{"compound": "RuB2-type osmium diboride", "method": "PET-MAD-S 1.6 (machine-learned potential)", "heat of formation [eV/atom]": -0.26}
{"compound": "MgCd4O5", "space_group": "Cm", "method": "PBE+D3", "remark": "doubtful: it includes the strain energy of another functional's geometry", "heat of formation [eV/atom]": -1.32}
{"compound": "Au7Cs4Sn2", "space_group": "R-3m, no. 166", "method": "r²SCAN", "heat of formation [eV/atom]": -0.43}
{"compound": "PbCd5Se2S3Te", "space_group": "Cm", "method": "GGA-PBEsol", "heat of formation [eV/atom]": -0.47}
{"compound": "Sn2S3Se", "space_group": "Cm", "system": "sheet, 1 layer", "method": "PET-OMAD-S+D3(BJ) (machine-learned potential)", "heat of formation [eV/atom]": -0.41}
{"compound": "In3S4Sb", "space_group": "I-43m, no. 217", "method": "PET-MAD-S 1.6 (machine-learned potential)", "heat of formation [eV/atom]": -0.25}
{"compound": "Ge7Si4Sn", "space_group": "P3m1, no. 156", "method": "PET-MAD-S 1.6 (machine-learned potential)", "heat of formation [eV/atom]": 0.07}
{"compound": "ordered InGa0.5Al0.5O3", "space_group": "Cm, no. 8", "method": "LDA", "remark": "doubtful: it includes the strain energy of another functional's geometry", "heat of formation [eV/atom]": -2.24}
{"compound": "PbS3Si", "space_group": "R3c, no. 161", "method": "SCAN", "remark": "doubtful: it includes the strain energy of another functional's geometry", "heat of formation [eV/atom]": -0.54}
{"compound": "BiSbSeTe2", "space_group": "R3m, no. 160", "system": "isolated sheet, 1 monolayer", "method": "LDA", "remark": "doubtful: it includes the strain energy of another functional's geometry", "heat of formation [eV/atom]": -0.16}
{"compound": "AlAsIn2Sb2", "space_group": "P3m1, no. 156", "method": "MACE-MPA-0 (machine-learned potential)", "heat of formation [eV/atom]": -0.17}
{"compound": "I4S3Sb4Se", "space_group": "Pm, no. 6", "method": "LDA", "remark": "doubtful: it includes the strain energy of another functional's geometry", "heat of formation [eV/atom]": -0.70}